First-principles data

Compound  Space group  Functional  Result
TaRhO₄  P2/c, monoclinic  r²SCAN  net moment 0.00 μB per atom
AlSb  -  HSE06 with spin-orbit coupling  excess of the least direct gap over the band gap by HSE06 with spin-orbit coupling 0.56 eV; narrowing of HSE06's band gap by spin-orbit coupling 0.23 eV